At the r2SCAN level, an In atom (bonded to 6 O; 2.90 Å from the defect) at an O vacancy holding two H (charge +2; as one H on metal and a hydroxyl; the missing O was bonded to 2 In and 2 Zn; nearest metals Zn at 1.9 Å, In at 2.2 Å, In at 2.5 Å, Zn at 2.6 Å and Ga at 3.3 Å) in a-InGaZnO (In:Ga:Zn = 1:1:2) (remark: such values missed their lab check, which had only other elements; a learned potential made the glass) shows a quadrupole coupling C_Q of ¹¹⁵In of 227 MHz and a field-gradient asymmetry η of 0.40.
At the LAK on r²SCAN geometries level, an In atom (bonded to 4 O; to 5 O without the defect; 3.33 Å from the defect) at interstitial H (charge -1; as a hydroxyl; nearest metals In at 2.6 Å, In at 3.0 Å, In at 3.0 Å, In at 3.3 Å and In at 3.3 Å) in indium zinc oxide (amorphous, 5 In per 1 Zn) (remark: such values missed their lab check, which had only other elements; a learned potential made the glass; the structure isn't a minimum in HSE06; it may ionize in a larger cell; metals trap two of the electrons, and in HSE06 such forms are almost never as stable as charge +1; includes a lasting rearrangement of the glass) shows a quadrupole coupling C_Q of ¹¹⁵In of -264 MHz.
According to LAK on r²SCAN geometries, an In atom (bonded to 5 O; to 6 O without the defect; 2.57 Å from the defect) at an O vacancy (charge +2; the missing O was bonded to 1 In and 3 Zn; nearest metals Zn at 2.1 Å, Zn at 2.3 Å, In at 2.6 Å, Zn at 2.9 Å and Zn at 2.9 Å) in indium zinc oxide (amorphous, 1 In per 2 Zn) (remark: such values missed their lab check, which had only other elements; a learned potential made the glass) has a quadrupole coupling C_Q of ¹¹⁵In of -169 MHz.
According to HSE06 on r²SCAN geometries, an In atom (bonded to 6 O; 3.94 Å from the defect) at an O vacancy (charge +2; the missing O was bonded to 1 In and 2 Ga; nearest metals In at 2.2 Å, Ga at 2.4 Å, Ga at 3.2 Å, In at 3.7 Å and Ga at 3.8 Å) in a-InGaZnO (In:Ga:Zn = 3:2:1) (remark: such values missed their lab check, which had only other elements; a learned potential made the glass) has a quadrupole coupling C_Q of ¹¹⁵In of -155 MHz.